Computed values

[PBEsol+DMFT at 600 K] monoclinic RbMnF4·H2O in C2/c, No. 15: magnetic-ion share of the DOS at whichever edge of that gap has the smaller share = 73 %